PBEsol predicts that a thin film exposing the (001) face of lead(II) selenide (PbSe) (about 9 Å thick, with Mg for the outermost Pb) has a mean nearest-neighbor separation of 2.829 angstrom, a thickness d from the bottommost to the topmost atom of 6.015 angstrom and a distance from a substituted site to the nearest host atom in the film of 2.650 angstrom.

PBEsol predicts that a thin film exposing the (101) face of Al2Cu (about 8 Å thick, with Zn for the outermost Cu) has a mean nearest-neighbor separation of 2.502 angstrom, a thickness d from the bottommost to the topmost atom of 6.300 angstrom and a distance from a substituted site to the nearest host atom in the film of 2.459 angstrom.

PBEsol predicts that the (0 0 1) face of elemental iron (Fe) [Fm-3m] (3.4 Å film) (remark: doubtful) has a mean nearest-neighbor separation of 2.252 angstrom, a slab thickness between the outermost nuclei of 1.475 angstrom and a smallest interatomic separation of 2.252 angstrom.

PBE predicts that MoCoSi(1 0 0) [Pnma] (12.1 Å film) has a mean nearest-neighbor separation of 2.351 angstrom, a slab thickness between the outermost nuclei of 11.75 angstrom and a smallest interatomic separation of 2.220 angstrom.

PBE gives ordered GaP0.5Sb0.5(11-20) [R-3m] (3.7 Å film) a mean nearest-neighbor separation of 2.454 angstrom, a slab thickness between the outermost nuclei of 2.717 angstrom and a smallest interatomic separation of 2.377 angstrom.

PBEsol predicts that a (010) film of LaPt2GeSi (about 11 Å thick ({100} on the underlying tetragonal axes), with Lu for the outermost La) has a mean nearest-neighbor separation of 2.559 angstrom, a thickness d from the bottommost to the topmost atom of 9.254 angstrom and a distance from a substituted site to the nearest host atom in the film of 2.955 angstrom.

PBEsol predicts that a thin film exposing the (0001) face of tantalum digermanide (TaGe2) (about 9 Å thick, with As for the outermost Ge) has a mean nearest-neighbor separation of 2.637 angstrom, a thickness d from the bottommost to the topmost atom of 7.123 angstrom and a distance from a substituted site to the nearest host atom in the film of 2.745 angstrom.

PBEsol predicts that the (100) surface of MgHg2Zn3O6 [C2] (15.2 Å film) has a mean nearest-neighbor separation of 1.979 angstrom, a slab thickness between the outermost nuclei of 13.57 angstrom and a smallest interatomic separation of 1.864 angstrom.

LDA predicts that the (010) surface of Sc2AlIn3N6 [C2/m] (9.5 Å film) has a mean nearest-neighbor separation of 2.090 angstrom, a slab thickness between the outermost nuclei of 7.882 angstrom and a smallest interatomic separation of 1.960 angstrom.

PBE predicts that hexagonal rhenium diboride(10-10) (7.6 Å film) has a mean nearest-neighbor separation of 1.908 angstrom, a slab thickness between the outermost nuclei of 5.581 angstrom and a smallest interatomic separation of 1.725 angstrom.

PBEsol predicts that NaBiSSe(11-20) [R3m] (4.1 Å film) has a mean nearest-neighbor separation of 2.603 angstrom, a slab thickness between the outermost nuclei of 2.040 angstrom and a smallest interatomic separation of 2.519 angstrom.

PBE gives Pd3Li(1 1 1) [Pm-3m] (4.5 Å film) a mean nearest-neighbor separation of 2.711 angstrom, a slab thickness between the outermost nuclei of 2.400 angstrom and a smallest interatomic separation of 2.699 angstrom.

PBEsol predicts that ordered Ge0.5Si0.5O2(1 1 0) [C2221] (10.0 Å film) has a mean nearest-neighbor separation of 1.663 angstrom, a slab thickness between the outermost nuclei of 6.519 angstrom and a smallest interatomic separation of 1.623 angstrom.

PBE+D3(BJ) predicts that a 2D sheet of ordered W0.5Mo0.5S2 [Pmma] (2 layers) has a mean nearest-neighbor separation of 2.403 angstrom, a thickness d from the bottommost to the topmost atom of 9.217 angstrom and an average interlayer spacing of 6.075 angstrom.

rev-vdW-DF2 predicts that a 2D sheet of CdCl2-type nickel dichloride [R-3m] (1 layer) has a mean nearest-neighbor separation of 2.384 angstrom, a thickness d from the bottommost to the topmost atom of 2.633 angstrom and an a of 3.443 angstrom.

r²SCAN gives the (11-20) surface of CSi3 [P3m1] (5.1 Å film) a mean nearest-neighbor separation of 1.941 angstrom, a slab thickness between the outermost nuclei of 4.564 angstrom and a smallest interatomic separation of 1.611 angstrom.

PBE+D3(BJ) predicts that a 2D sheet of Cd2AsBr [R3m] (2 layers) has a mean nearest-neighbor separation of 2.647 angstrom, a thickness d from the bottommost to the topmost atom of 11.00 angstrom and an average interlayer spacing of 7.138 angstrom.

PBE gives Cu2AlN2I(1 0 0) [I-4m2] (7.6 Å film) a mean nearest-neighbor separation of 2.023 angstrom, a slab thickness between the outermost nuclei of 11.52 angstrom and a smallest interatomic separation of 1.811 angstrom.

PBE+D3(BJ) predicts that a sheet of SbVN2Cl2 [R3m] (1 layer) has a mean nearest-neighbor separation of 2.243 angstrom, a thickness d from the bottommost to the topmost atom of 6.258 angstrom and an a of 3.499 angstrom.

PBEsol predicts that the (110) surface of CoPt2Ni [Pmmm] (4.3 Å film) has a mean nearest-neighbor separation of 2.530 angstrom, a slab thickness between the outermost nuclei of 2.164 angstrom and a smallest interatomic separation of 2.486 angstrom.

PBE gives 4H-copper(0001) [P63/mmc] (10.5 Å film) a mean nearest-neighbor separation of 2.565 angstrom, a slab thickness between the outermost nuclei of 8.362 angstrom and a smallest interatomic separation of 2.564 angstrom.

PBE predicts that the (100) surface of B3N2As [Imm2] (8.6 Å film) has a mean nearest-neighbor separation of 1.630 angstrom, a slab thickness between the outermost nuclei of 8.109 angstrom and a smallest interatomic separation of 1.468 angstrom.

PBE gives hcp gold(10-10) [P63/mmc] (15.1 Å film) a mean nearest-neighbor separation of 2.849 angstrom, a slab thickness between the outermost nuclei of 12.62 angstrom and a smallest interatomic separation of 2.849 angstrom.

PBEsol gives the (0 0 1) face of sulphur (S) [Pm-3m] (20.3 Å film) (remark: doubtful: the cells may differ in a second way, such as a distortion that only some of them made, so their differences needn't come from the stated change) a mean nearest-neighbor separation of 2.394 angstrom, a slab thickness between the outermost nuclei of 18.20 angstrom and a smallest interatomic separation of 2.250 angstrom.

PBEsol gives ZrTaN2(10-10) [P-3m1] (5.2 Å film) a mean nearest-neighbor separation of 2.111 angstrom, a slab thickness between the outermost nuclei of 3.752 angstrom and a smallest interatomic separation of 2.092 angstrom.

PBEsol predicts that a (001) film of NiSi (about 11 Å thick, with Ti for the outermost Ni) has a mean nearest-neighbor separation of 2.286 angstrom, a thickness d from the bottommost to the topmost atom of 10.16 angstrom and a distance from a substituted site to the nearest host atom in the film of 2.527 angstrom.

PBEsol predicts that orthorhombic palladium monosilicide(0 0 1) (9.1 Å film) has a mean nearest-neighbor separation of 2.415 angstrom, a slab thickness between the outermost nuclei of 8.004 angstrom and a smallest interatomic separation of 2.395 angstrom.

PBEsol gives Nb5Te4(0 0 1) [I4/m] (3.6 Å film) a mean nearest-neighbor separation of 2.699 angstrom, a slab thickness between the outermost nuclei of 2.976 angstrom and a smallest interatomic separation of 2.658 angstrom.

PBE gives Li3PS2Se2(1 1 0) [Fmm2] (14.4 Å film) a mean nearest-neighbor separation of 2.254 angstrom, a slab thickness between the outermost nuclei of 13.95 angstrom and a smallest interatomic separation of 2.000 angstrom.

PBEsol predicts that fcc lanthanum metal(0 0 1) [Fm-3m] (10.2 Å film) has a mean nearest-neighbor separation of 3.547 angstrom, a slab thickness between the outermost nuclei of 7.349 angstrom and a smallest interatomic separation of 3.529 angstrom.

PBEsol gives rhombohedral germanium monoselenide(11-20) [R3m] (21.5 Å film) a mean nearest-neighbor separation of 2.585 angstrom, a slab thickness between the outermost nuclei of 19.51 angstrom and a smallest interatomic separation of 2.512 angstrom.

PBEsol gives a thin film exposing the (10-10) face of zirconium mononitride (ZrN) (about 8 Å thick, with Nb for the outermost Zr) a mean nearest-neighbor separation of 2.190 angstrom, a thickness d from the bottommost to the topmost atom of 6.651 angstrom and a distance from a substituted site to the nearest host atom in the film of 2.132 angstrom.